{"compound": "Pd₃Au₂B", "space_group": "#71", "method": "DFT (r2SCAN)", "remark": "metallic, and in good metals electrons carry most of the heat", "B/G ratio": 5.50, "longitudinal elastic wave velocity (vl) [km/s]": 3.82, "shear sound velocity [km/s]": 1.46, "vm [km/s]": 1.66, "TD [K]": 201, "κph,min [W/(m·K)]": 0.62}
{"compound": "Sr2MgZn3", "space_group": "Imm2", "method": "DFT (r2SCAN)", "remark": "metallic, and in good metals electrons carry most of the heat", "B/G ratio": 2.63, "longitudinal elastic wave velocity (vl) [km/s]": 3.56, "shear sound velocity [km/s]": 1.79, "vm [km/s]": 2.01, "TD [K]": 198, "κph,min [W/(m·K)]": 0.44}
{"compound": "YRh₆As₄", "space_group": "#187", "method": "DFT (r2SCAN)", "remark": "metallic, and in good metals electrons carry most of the heat", "B/G ratio": 3.24, "longitudinal elastic wave velocity (vl) [km/s]": 5.29, "shear sound velocity [km/s]": 2.48, "vm [km/s]": 2.79, "TD [K]": 332, "κph,min [W/(m·K)]": 0.92}
{"compound": "Mn₂Ga₃", "space_group": "#83", "method": "DFT (r2SCAN)", "remark": "metallic, and in good metals electrons carry most of the heat", "B/G ratio": 1.56, "longitudinal elastic wave velocity (vl) [km/s]": 4.77, "shear sound velocity [km/s]": 2.80, "vm [km/s]": 3.11, "TD [K]": 380, "κph,min [W/(m·K)]": 0.97}
{"compound": "HfZrTiNi₂Pd₂As₄", "space_group": "#6", "method": "DFT (r2SCAN)", "remark": "metallic, and in good metals electrons carry most of the heat", "B/G ratio": 2.25, "longitudinal elastic wave velocity (vl) [km/s]": 5.10, "shear sound velocity [km/s]": 2.69, "vm [km/s]": 3.01, "TD [K]": 353, "κph,min [W/(m·K)]": 0.90}
{"compound": "La₂Ni₃Ir", "space_group": "#166", "method": "DFT (r2SCAN)", "remark": "metallic, and in good metals electrons carry most of the heat", "B/G ratio": 3.67, "longitudinal elastic wave velocity (vl) [km/s]": 4.08, "shear sound velocity [km/s]": 1.82, "vm [km/s]": 2.06, "TD [K]": 238, "κph,min [W/(m·K)]": 0.65}
{"compound": "Y3CoAl3Ge2", "space_group": "P-62m", "method": "DFT (r2SCAN)", "remark": "metallic, and in good metals electrons carry most of the heat", "B/G ratio": 1.30, "longitudinal elastic wave velocity (vl) [km/s]": 6.08, "shear sound velocity [km/s]": 3.75, "vm [km/s]": 4.13, "TD [K]": 460, "κph,min [W/(m·K)]": 1.1}
{"compound": "Y₁₂Ni₆Zn", "space_group": "#204", "method": "DFT (r2SCAN)", "remark": "metallic, and in good metals electrons carry most of the heat", "B/G ratio": 2.31, "longitudinal elastic wave velocity (vl) [km/s]": 4.03, "shear sound velocity [km/s]": 2.11, "vm [km/s]": 2.36, "TD [K]": 244, "κph,min [W/(m·K)]": 0.55}
{"compound": "LaAu₆Al₃", "space_group": "#1", "method": "DFT (r2SCAN)", "remark": "metallic, and in good metals electrons carry most of the heat", "B/G ratio": 3.77, "longitudinal elastic wave velocity (vl) [km/s]": 3.48, "shear sound velocity [km/s]": 1.54, "vm [km/s]": 1.74, "TD [K]": 192, "κph,min [W/(m·K)]": 0.50}
{"compound": "Nb₃Se₅", "space_group": "#1", "method": "DFT (r2SCAN)", "B/G ratio": 1.46, "longitudinal elastic wave velocity (vl) [km/s]": 4.67, "shear sound velocity [km/s]": 2.79, "vm [km/s]": 3.09, "TD [K]": 334, "κph,min [W/(m·K)]": 0.75}
{"compound": "HfTi4N", "space_group": "C2/c", "method": "DFT (r2SCAN)", "remark": "metallic, and in good metals electrons carry most of the heat", "B/G ratio": 1.90, "longitudinal elastic wave velocity (vl) [km/s]": 5.97, "shear sound velocity [km/s]": 3.32, "vm [km/s]": 3.70, "TD [K]": 439, "κph,min [W/(m·K)]": 1.1}
{"compound": "Ti₂CuSb₃", "space_group": "#115", "method": "DFT (r2SCAN)", "remark": "metallic, and in good metals electrons carry most of the heat", "B/G ratio": 1.87, "longitudinal elastic wave velocity (vl) [km/s]": 4.85, "shear sound velocity [km/s]": 2.71, "vm [km/s]": 3.02, "TD [K]": 332, "κph,min [W/(m·K)]": 0.78}
{"compound": "MnCo5", "space_group": "Cmmm", "method": "DFT (r2SCAN)", "remark": "metallic, and in good metals electrons carry most of the heat", "B/G ratio": 3.02, "longitudinal elastic wave velocity (vl) [km/s]": 5.49, "shear sound velocity [km/s]": 2.63, "vm [km/s]": 2.96, "TD [K]": 392, "κph,min [W/(m·K)]": 1.2}
{"compound": "BaSrAgAu", "space_group": "#38", "method": "DFT (r2SCAN)", "remark": "metallic, and in good metals electrons carry most of the heat", "B/G ratio": 2.21, "longitudinal elastic wave velocity (vl) [km/s]": 2.75, "shear sound velocity [km/s]": 1.46, "vm [km/s]": 1.63, "TD [K]": 152, "κph,min [W/(m·K)]": 0.31}
{"compound": "NdRhIn", "space_group": "#189", "method": "DFT (r2SCAN)", "remark": "metallic, and in good metals electrons carry most of the heat", "B/G ratio": 3.18, "longitudinal elastic wave velocity (vl) [km/s]": 3.95, "shear sound velocity [km/s]": 1.86, "vm [km/s]": 2.09, "TD [K]": 221, "κph,min [W/(m·K)]": 0.54}
{"compound": "ulexite (NaCaB₅O₆(OH)₆·5H₂O)", "method": "r2SCAN+rVV10", "B/G ratio": 2.24, "longitudinal elastic wave velocity (vl) [km/s]": 5.85, "shear sound velocity [km/s]": 3.10, "vm [km/s]": 3.46, "TD [K]": 511, "κph,min [W/(m·K)]": 1.6}
{"compound": "LaYInAl", "space_group": "#216", "method": "DFT (r2SCAN)", "remark": "metallic, and in good metals electrons carry most of the heat", "B/G ratio": 1.97, "longitudinal elastic wave velocity (vl) [km/s]": 4.12, "shear sound velocity [km/s]": 2.27, "vm [km/s]": 2.53, "TD [K]": 250, "κph,min [W/(m·K)]": 0.53}
{"compound": "Sr₂BiAlTe₅", "space_group": "#36", "method": "r2SCAN+rVV10", "B/G ratio": 1.95, "longitudinal elastic wave velocity (vl) [km/s]": 3.23, "shear sound velocity [km/s]": 1.78, "vm [km/s]": 1.98, "TD [K]": 183, "κph,min [W/(m·K)]": 0.36}
{"compound": "Ni₂In₂Ga", "space_group": "#71", "method": "DFT (r2SCAN)", "remark": "metallic, and in good metals electrons carry most of the heat", "B/G ratio": 2.25, "longitudinal elastic wave velocity (vl) [km/s]": 4.60, "shear sound velocity [km/s]": 2.43, "vm [km/s]": 2.72, "TD [K]": 321, "κph,min [W/(m·K)]": 0.83}
{"compound": "UCo₂P₂", "space_group": "#129", "method": "DFT (r2SCAN)", "remark": "metallic, and in good metals electrons carry most of the heat", "B/G ratio": 1.88, "longitudinal elastic wave velocity (vl) [km/s]": 5.54, "shear sound velocity [km/s]": 3.09, "vm [km/s]": 3.44, "TD [K]": 426, "κph,min [W/(m·K)]": 1.1}
{"compound": "Pd₂Cu₂Au", "space_group": "#12", "method": "DFT (r2SCAN)", "remark": "metallic, and in good metals electrons carry most of the heat", "B/G ratio": 4.09, "longitudinal elastic wave velocity (vl) [km/s]": 4.21, "shear sound velocity [km/s]": 1.81, "vm [km/s]": 2.04, "TD [K]": 252, "κph,min [W/(m·K)]": 0.74}
{"compound": "Y₂Al₃Si", "space_group": "#25", "method": "DFT (r2SCAN)", "remark": "metallic, and in good metals electrons carry most of the heat", "B/G ratio": 1.48, "longitudinal elastic wave velocity (vl) [km/s]": 6.11, "shear sound velocity [km/s]": 3.65, "vm [km/s]": 4.04, "TD [K]": 435, "κph,min [W/(m·K)]": 0.98}
{"compound": "AgSc₂S₄", "space_group": "#227", "method": "DFT (r2SCAN)", "remark": "metallic, and in good metals electrons carry most of the heat", "B/G ratio": 4.44, "longitudinal elastic wave velocity (vl) [km/s]": 5.14, "shear sound velocity [km/s]": 2.14, "vm [km/s]": 2.42, "TD [K]": 258, "κph,min [W/(m·K)]": 0.67}
{"compound": "ScTi2Pt2In3", "space_group": "Amm2", "method": "DFT (r2SCAN)", "remark": "metallic, and in good metals electrons carry most of the heat", "B/G ratio": 2.18, "longitudinal elastic wave velocity (vl) [km/s]": 4.52, "shear sound velocity [km/s]": 2.41, "vm [km/s]": 2.69, "TD [K]": 301, "κph,min [W/(m·K)]": 0.73}
{"compound": "ZnPd2PtO6", "space_group": "Cmmm", "method": "DFT (r2SCAN)", "B/G ratio": 3.33, "longitudinal elastic wave velocity (vl) [km/s]": 5.77, "shear sound velocity [km/s]": 2.67, "vm [km/s]": 3.01, "TD [K]": 402, "κph,min [W/(m·K)]": 1.2}
{"compound": "rutile CrO₂", "space_group": "#136", "method": "r2SCAN+U", "B/G ratio": 2.06, "longitudinal elastic wave velocity (vl) [km/s]": 9.05, "shear sound velocity [km/s]": 4.91, "vm [km/s]": 5.48, "TD [K]": 771, "κph,min [W/(m·K)]": 2.3}
{"compound": "HoAu₄", "space_group": "#87", "method": "DFT (r2SCAN)", "remark": "metallic, and in good metals electrons carry most of the heat", "B/G ratio": 4.10, "longitudinal elastic wave velocity (vl) [km/s]": 3.20, "shear sound velocity [km/s]": 1.37, "vm [km/s]": 1.55, "TD [K]": 174, "κph,min [W/(m·K)]": 0.47}
{"compound": "CrCoIr2", "space_group": "Cmcm", "method": "DFT (r2SCAN)", "remark": "metallic, and in good metals electrons carry most of the heat", "B/G ratio": 1.85, "longitudinal elastic wave velocity (vl) [km/s]": 5.06, "shear sound velocity [km/s]": 2.84, "vm [km/s]": 3.16, "TD [K]": 399, "κph,min [W/(m·K)]": 1.1}
{"compound": "Y₆SnP₂S₃", "space_group": "#12", "method": "DFT (r2SCAN)", "remark": "metallic, and in good metals electrons carry most of the heat", "B/G ratio": 1.57, "longitudinal elastic wave velocity (vl) [km/s]": 5.62, "shear sound velocity [km/s]": 3.30, "vm [km/s]": 3.66, "TD [K]": 381, "κph,min [W/(m·K)]": 0.83}
{"compound": "Na₄GeO₄", "space_group": "#2", "method": "DFT (r2SCAN)", "B/G ratio": 1.90, "longitudinal elastic wave velocity (vl) [km/s]": 5.72, "shear sound velocity [km/s]": 3.18, "vm [km/s]": 3.54, "TD [K]": 444, "κph,min [W/(m·K)]": 1.2}
{"compound": "Sc₂ZrIn₃", "space_group": "#123", "method": "DFT (r2SCAN)", "remark": "metallic, and in good metals electrons carry most of the heat", "B/G ratio": 1.75, "longitudinal elastic wave velocity (vl) [km/s]": 4.66, "shear sound velocity [km/s]": 2.65, "vm [km/s]": 2.95, "TD [K]": 313, "κph,min [W/(m·K)]": 0.70}
{"compound": "Ta2MoMn", "space_group": "Pmma", "method": "DFT (r2SCAN)", "remark": "metallic, and in good metals electrons carry most of the heat", "B/G ratio": 2.30, "longitudinal elastic wave velocity (vl) [km/s]": 5.28, "shear sound velocity [km/s]": 2.77, "vm [km/s]": 3.10, "TD [K]": 370, "κph,min [W/(m·K)]": 0.97}